Si incorporated on the B sublattice in AlAg₂BSe₄ (I-4, #82) was studied in HSE06, where its (+1/-1) transition level above the valence band equals 2.01 eV and its (+1/-1) transition level below the conduction band equals 0.35 eV.
The Al–P complex (Al_Ga–P_N) in wurtzite GaN (P6₃mc, #186) was studied in HSE06, where its (+1/0) donor level above the valence band equals 0.19 eV and its (+1/0) donor level below the conduction band equals 3.01 eV.